Simulation summary

We ran r2SCAN+rVV10 on Ta2NiTeSe4 [Cmcm] and found that its principal component of the electric field gradient at the nickel site is -1.86 ×10²¹ V/m², its η of the EFG at Ni is 0.14, its magnitude of the Ni quadrupole coupling constant is 7.29 MHz, its highest-frequency Ni NQR line is 3.66 MHz, its principal component of the electric field gradient at the tantalum site is -10.6 ×10²¹ V/m² and its η of the EFG at Ta is 0.58.
When Bi₂CaPd₅ [I4/mmm] is calculated with r2SCAN, the principal component of the electric field gradient at the calcium site is 1.38 ×10²¹ V/m², the η of the EFG at Ca is 0.00, the magnitude of the Ca quadrupole coupling constant is 1.36 MHz, the highest-frequency Ca NQR line is 0.292 MHz, the principal component of the electric field gradient at the bismuth site is -31.2 ×10²¹ V/m² and the η of the EFG at Bi is 0.00.
When Ce₅Nb₂O₁₂ [C2/m] is calculated with r2SCAN+U, the principal component of the electric field gradient at the niobium site is -7.45 ×10²¹ V/m², the η of the EFG at Nb is 0.25, the magnitude of the Nb quadrupole coupling constant is 57.7 MHz and the highest-frequency Nb NQR line is 9.56 MHz.
When C18H14F4I2N4 [C2/m] is calculated with r2SCAN+rVV10, the principal component of the electric field gradient at the nitrogen site is -9.12 ×10²¹ V/m², the η of the EFG at N is 0.19, the magnitude of the N quadrupole coupling constant is 4.51 MHz, the highest-frequency N NQR line is 3.59 MHz, the principal component of the electric field gradient at the iodine site is 134 ×10²¹ V/m² and the η of the EFG at I is 0.14.
When Ca₃Cu₂Mg [C2/m] is calculated with r2SCAN, the principal component of the electric field gradient at the magnesium site is -1.40 ×10²¹ V/m², the η of the EFG at Mg is 0.85, the magnitude of the Mg quadrupole coupling constant is 6.71 MHz and the highest-frequency Mg NQR line is 1.82 MHz.
We ran r2SCAN+U on FeMg₃O₄ [P-1] and found that its principal component of the electric field gradient at the iron site is 18.7 ×10²¹ V/m² and its η of the EFG at Fe is 0.21.
When K₂MnO₆Tl₂ [C2/m] is calculated with r2SCAN, the principal component of the electric field gradient at the potassium site is -4.30 ×10²¹ V/m², the η of the EFG at K is 0.20, the magnitude of the K quadrupole coupling constant is 6.27 MHz, the highest-frequency K NQR line is 3.16 MHz, the principal component of the electric field gradient at the thallium site is 18.2 ×10²¹ V/m² and the η of the EFG at Tl is 0.09.
When InIr2O6 [P21/m] is calculated with r2SCAN, the principal component of the electric field gradient at the indium site is -5.16 ×10²¹ V/m², the η of the EFG at In is 0.03, the magnitude of the In quadrupole coupling constant is 96.3 MHz and the highest-frequency In NQR line is 16.1 MHz.